DFT results

Compound & Case & Functional & Remark & Result \\
\hline
adsorbed AlCl₂I on the Al-terminated ZrAl₃(110) slab in the D0₂₃ structure & - & rev-vdW-DF2 & this method missed its lab check & adsorption energy (negative if bound) -2.37 eV; formation energy (against Al(s), HCl(g), HI(g) and H2(g)) -5.26 eV \\
BF₃ on unpassivated AlN(101̄0) & 1.08 intact molecules per nm² & RPBE-D3//r2SCAN+rVV10 & not checked against measurements; at best metastable, as a reacted form is lower in r2SCAN+rVV10; a bond of the surface opens & adsorption energy (negative if bound) -0.01 eV \\
Rh(C₂H₄)₂(2,4-pentanedionate) adsorbed on Rh(211) with a precoverage of 5.6 Al per nm² & 1.78 nm² cell, acac: acetylacetonate & rev-vdW-DF2 & this method missed its lab check on clean surfaces; it may split as it lands & adsorption energy (negative if bound) -2.71 eV \\
NH₃ on Ir(211) with 1.6 hfac nm⁻² preadsorbed & 1.82 nm² cell, hfac: hexafluoroacetylacetonate & rev-vdW-DF2 & this method missed its lab check on clean surfaces & adsorption energy (negative if bound) -1.81 eV \\
Hf(NMe2)4 adsorbed on fluorinated hexagonal La2O3(0001), with 15.0 F per nm² & 0.83 intact molecules per nm² & RPBE-D3//r2SCAN+rVV10 & not checked against measurements; one of several forms of this termination; the surface is metastable, as it has a lower form & adsorption energy (negative if bound) -1.41 eV \\
SiH₃N(CH₃)₂ adsorbed on Ni-terminated δ-Ni₂Si(100) (axes b < a < c) precovered with 13.4 Si per nm² & 1.05 nm² surface supercell & rev-vdW-DF2 & this method missed its lab check on clean surfaces; the surface itself rearranges & adsorption energy (negative if bound) -1.00 eV \\
CO adsorbed on Mo(321) precovered with 18.9 O per nm² & 1.11 nm² cell & rev-vdW-DF2 & this method missed its lab check on clean surfaces; the surface itself rearranges; the layer rearranges into a higher form than its reference, and a lower one may exist; an adsorbed state may be short-lived; the layer has a lower arrangement that the search missed; may include a further rebuilding of the surface & adsorption energy (negative if bound) -0.90 eV; change in adsorption energy from the clean surface (positive if weaker) 1.32 eV \\
chd adsorbed on Al/Ru-terminated RuAl(110) & chd: 1,3-cyclohexadiene & optB88-vdW//rev-vdW-DF2 & the same calculation in rev-vdW-DF2 missed its lab check & adsorption energy (negative if bound) -2.00 eV; formation energy (against CH4(g) and H2(g)) 4.50 eV \\